Calculated properties

| compound | space group | system | method | result |
|---|---|---|---|---|
| Al3Sc2In2N7 | #139 | -0.75% equibiaxial strain in (001) | r2SCAN meta-GGA | electron effective mass 0.33 electron masses |
| TiPdPb | F-43m | - | PET-OMat-S+D3(BJ) (machine-learned potential) | longitudinal speed of sound in a polycrystal 4.327 km/s; transverse speed of sound in a polycrystal 2.101 km/s; elastic Debye temperature 258.2 K |
| Ti3PtB4 | #47 | - | PET-OMat-S (machine-learned potential) | shear modulus (Hill average) 162.3 GPa; Young's modulus (Hill average) 392.0 GPa; Poisson's ratio (Hill average) 0.207; longitudinal speed of sound in a polycrystal 7.572 km/s; transverse speed of sound in a polycrystal 4.601 km/s; elastic Debye temperature 694.8 K |
| ScHfGa | #129 | - | PET-MAD-S 1.6 (machine-learned potential) | elastic constant C44 20.13 GPa; Poisson's ratio (Hill average) 0.323; longitudinal speed of sound in a polycrystal 3.895 km/s; transverse speed of sound in a polycrystal 1.992 km/s; elastic Debye temperature 240.2 K |